Compound; Space group; Theory; Remark; min. optical phonon freq. at Γ (imag. as negative) [cm^-1]
Ti2Au; I4/mmm; EAM (force field); doubtful: it relaxed to a cell whose proportions differ from the given one's by over 8%; 95.55
Zr3B4; Immm; SevenNet-0 (machine-learned potential); -; 119.2
Ga₂Rh₃Mn; P3̄m1, No. 164; PBEsol; -; 135.4
AlNiPdHf; P6̄m2, No. 187; PBEsol; -; 94.00